DFT results

We ran HSE06 hybrid DFT on a neutral copper interstitial (Cu_i) in Mg4NiCu2 (R-3m) (28-atom simulation cell, with respect to the elemental phases) (remark: doubtful: it includes the strain energy of another functional's geometry) and found that its E_form is -0.32 eV.
When an iron atom occupying an aluminum lattice site (Fe_Al) (next to 4 P) in In3Al2NP4 (Cm) (1/6 substitution) is calculated with r2SCAN meta-GGA, the cell length a is 6.787 Å, the b-axis length is 3.917 Å, the unit-cell parameter c is 16.16 Å, the mean distance between the dopant and its 4 nearest neighbours is 2.346 Å and the per-atom volume change ΔV/V_0 is -0.263 %.
When LiCuIn4AsPS4 (Pmn21) is calculated with r2SCAN meta-GGA, the mass density is 4.488 g/cc, the average nearest-neighbor distance is 2.442 Å, the cell length a is 4.092 Å, the b-axis length is 8.196 Å, the unit-cell parameter c is 16.86 Å and the average distance between As and its 4 nearest neighbours is 2.588 Å.
When V2CGe (R3m) is calculated with HSE06 hybrid DFT (remark: doubtful: it includes the strain energy of another functional's geometry), the formation energy is -0.56 eV per atom.